First-principles data

Formula & Case & Method & Remark & Distance of closest approach (at 1 eV) [Å] & Distance of closest approach (at 3 eV) [Å] & Distance of closest approach (at 10 eV) [Å] & Distance of closest approach (at 30 eV) [Å] & Distance of closest approach (at 100 eV) [Å] & Distance of closest approach (at 300 eV) [Å] \\
\hline
an isolated pair of neutral O and As atoms & lowest electronic state found, head-on collision, by centre-of-mass energy & scalar-relativistic PBE0 & not checked against measurements & 1.276 & 1.239 & 1.150 & 1.015 & 0.818 & 0.603 \\